DFT results

amorphous InGaZnO4, O atom (bonded to 1 Ga and 2 Zn at 1.83 to 1.98 Å), pristine, quenched model 7
functional: HSE06 on r²SCAN geometries
remark: such values missed their lab check; a learned potential made the glass
¹⁷O quadrupolar coupling constant C_Q: 2.72 MHz